Calculations on the (010) surface of Hf3Ti2C5 [Immm] (9.0 Å film) with optB88-vdW yield a DOS near EF (about ±0.2 eV) of 0.167 states/eV per atom.